Computed values

ωB97X-D3(BJ) predicts that the transition state of the gas-phase ligand metathesis of TaH2Br3 with AlH3 yielding TaH3Br2 and AlH2Br (singlet path, step 1 of 2) has a Ta–Br distance (bond broken in the reaction) of 2.50 Å, a bond order (Mayer) of the Ta–Br bond broken on going from reactants to products of 0.96, an Al–H distance (bond broken in the reaction) of 1.72 Å, a bond order (Mayer) of the Al–H bond broken on going from reactants to products of 0.40, a d(Ta–H) for the bond formed by the reaction of 1.88 Å and a Mayer bond order for the tantalum–hydrogen bond established in the course of the reaction of 0.50.
ωB97X-D3(BJ) gives the exchange reaction TaH2Br3(g) + AlH3(g) → TaH3Br2(g) + AlH2Br(g) a r(Ta–Br) of the reacting bond in the first reactant of 2.41 Å, a Mayer's bond order for the reacting tantalum-bromine bond in the first-listed reactant of 1.18, a q_Hirshfeld(Ta) in the first reactant of 0.48 e, a length of the reacting Al–H bond in the second reactant of 1.59 Å, a Mayer bond order in reactant 2 of the Al–H bond involved in the reaction of 0.95 and a Hirshfeld (stockholder) charge of aluminum in the second reactant of 0.49 e.
ωB97X-D3(BJ) gives the gas-phase ligand exchange TaF5 + BBr3 → TaBrF4 + BBr2F a Ta–Br internuclear separation for the new bond in the first-listed product of 2.41 Å, a Mayer bond order of the new Ta-Br bond in the first product of 1.18, a charge on Ta in the first product from Hirshfeld population analysis of 0.90 e, a new B–F bond length in the second product of 1.31 Å, a Mayer bond order of the new B-F bond in the second product of 1.29 and a Hirshfeld charge at the B center of the second product of 0.20 e.